Calculated properties

According to r2SCAN, Co3WN4 (Pmn21) has a bulk elastic modulus of 145 GPa.